DFT results

Task: estimate the r²SCAN+rVV10 result for boron nitride in P63/mmc, No. 194 (layered hexagonal form, [2-1-10] tension, lateral stresses zero) (remark: past the first instability in r2SCAN+rVV10).
Answer: gap between the layers (at 25% tensile strain) 3.110 Å, gap between the layers (at 27.5% tensile strain) 3.071 Å, gap between the layers (at 30% tensile strain) 3.035 Å, gap between the layers (at 32.5% tensile strain) 2.981 Å, gap between the layers (at 35% tensile strain) 2.915 Å and gap between the layers (at 37.5% tensile strain) 2.845 Å